{"compound": "AuPS2", "space_group": "Cm", "system": "+1.6% strain applied along the [001] axis", "method": "HSE06+D3", "lattice parameter a [Å]": 11.59, "lattice parameter b [Å]": 3.568, "unit-cell parameter c [Å]": 4.381, "density [g/cc]": 5.465, "average nearest-neighbor distance [Å]": 2.081, "shortest S–X distance (X in the first shell) [Å]": 1.924}
{"compound": "YPd2Zn", "space_group": "Fm-3m", "method": "MS2", "N(E) within ~0.2 eV of EF [states/eV per atom]": 0.566, "mean Fermi speed [10⁵ m/s]": 6.635}
{"compound": "PbMg2CdTeSSe2", "space_group": "P1", "method": "r²SCAN+rVV10", "directionally averaged hole effective mass (harmonic mean) [m_0]": 0.630}
{"compound": "BaPbTi2O6", "space_group": "Pmm2", "method": "r2SCAN", "formation energy from the elements [eV atom⁻¹]": -3.02}